{"formula": "clausthalite (lead selenide)", "case": "(110) surface, 14.9 Å thin film", "xc": "DFT-LDA", "mean distance to the nearest neighbour [Å]": 2.922, "distance between the film's outermost nuclei [Å]": 12.70, "shortest distance between two atoms [Å]": 2.862}